amorphous InGaZnO4 (a-InGaZnO4), O atom (bonded to 1 In, 1 Ga and 2 Zn; to 1 In, 1 Ga and 1 Zn without the defect; 3.53 Å from the defect) at an O vacancy (charge 0; the missing O was bonded to 2 In and 1 Ga; nearest metals In at 1.9 Å, In at 1.9 Å, Ga at 3.0 Å, In at 3.1 Å and Ga at 3.5 Å) by r²SCAN (remark: not checked against measurements; a learned potential made the glass; with the core hole its sign may differ) → O 1s BE shift (initial state only) vs. mean O BE of the defect-free film 0.18 eV, ΔEB(O 1s, initial state) with respect to the same site in the defect-free cell 0.37 eV